Computed values

crystal & case & functional & shortest intracluster Al–Al distance [Å] & shortest bond length to surface Se [Å] & Bader net charge on the supported cluster (positive = electron-deficient) [e] & net spin magnetisation of the cluster by Hirshfeld partitioning [μB] & adhesion energy relative to the free cluster frozen in its supported geometry (positive = bound) [eV] \\
\hline
a 3-atom Al cluster on monolayer MoSe2 & lowest heaped or upright form & r²SCAN+rVV10 & 2.56 & 2.56 & 1.14 & 0.5 & 1.13 \\